Within PBEsol + Boltzmann transport with a constant mean free path, BaSn5 in #191 (r2SCAN structure) (remark: not checked against measurements) is found to have a transverse orbital magnetoresistance ratio averaged over three axes for field times mean free path of 100 T nm of 4.6 %, a transverse orbital magnetoresistance ratio averaged over three axes for field times mean free path of 1000 T nm of 89 %, an orbital Δρ/ρ (B ∥ I, three-axis average, Bℓ = 100 T nm) of 2.2 % and an orbital Δρ/ρ (B ∥ I, three-axis average, Bℓ = 1000 T nm) of 23 %.
Bi2PdO4 in I4cm (r2SCAN structure) was studied in LAK + Boltzmann transport with a constant mean free path (remark: not checked against measurements; it has a gap, or nearly one, in some functional, so may be no metal), where its transverse orbital magnetoresistance ratio averaged over three axes for field times mean free path of 100 T nm equals 0.72 %, its transverse orbital magnetoresistance ratio averaged over three axes for field times mean free path of 1000 T nm equals 49 %, its orbital Δρ/ρ (B ∥ I, three-axis average, Bℓ = 100 T nm) equals 0.095 % and its orbital Δρ/ρ (B ∥ I, three-axis average, Bℓ = 1000 T nm) equals 1.5 %.